First-principles data

crystal & symmetry & functional & remark & result \\
\hline
Ba1 S4 Sn3 & Pm, monoclinic & G0W0 with the Wannier-Mott model (from r²SCAN) & with the binding by the Wannier-Mott model & computed optical energy gap from BSE on top of G0W0 1.48 eV; lowest zero-momentum exciton energy E$_X$ (G0W0/BSE) 1.48 eV \\
magnesium metaborate & C2/c, monoclinic & G0W0 with the Bethe-Salpeter equation (from r²SCAN) & estimated for the indirect exciton, with the direct one at 9.85 eV & computed optical energy gap from BSE on top of G0W0 9.59 eV \\